formula & system & functional & remark & harmonic frequency [cm⁻¹] \\
\hline
(101) surface of α-cristobalite SiO$_2$ with 4.9 Q³ silanols/nm² & gain peak (mostly the umbrella of CH3 bonded to Al) in the infrared difference spectrum (after less before, reacting groups only, field normal to the surface, 20 cm-1 line width) of the step O-SiMe3* + AlMe2(OiPr) → O-AlMe(OiPr)* + SiMe4 (earlier: SiMe3(NMe2) binds at O-H and loses NMe2 as HNMe2), supercell cross-section 1.6 nm² & r2SCAN+rVV10 & such values missed their lab check in r2SCAN+rVV10; the product may have lower forms & 1223 \\